{"formula": "CdBeSe2", "sg": "Pna21", "case": "Sb at the Se position (site 1 of 2), 1 out of 16", "xc": "GGA-PBEsol", "substitutional energy [eV]": 2.8}
{"formula": "moncheite (platinum ditelluride)", "case": "Sc at the Pt position, 1 out of 9", "xc": "GGA-PBEsol", "substitutional energy [eV]": -0.6}
{"formula": "TiS3", "sg": "P21/m", "case": "Lu substituting for Ti, 1 in 8", "xc": "DFT-LDA", "remark": "doubtful: it includes the strain energy of another functional's geometry", "substitutional energy [eV]": 0.0}
{"formula": "AlNi2Ti", "sg": "P63/mmc", "case": "Tl at the Al position, 1 out of 8", "xc": "PET-MAD-S 1.6 (machine-learned potential)", "substitutional energy [eV]": 2.2}